DFT results

r2SCAN predicts that Sr2MgGa2As4 (C2/m) (+3% shear strain between [100] and [010]) has a calculated band gap of 0.00 eV.
PBEsol+SOC predicts that rhombohedral PdCu₂Zn₂ (R3̄m) has a density of states within about 0.2 eV of the Fermi level of 0.241 states/eV per atom.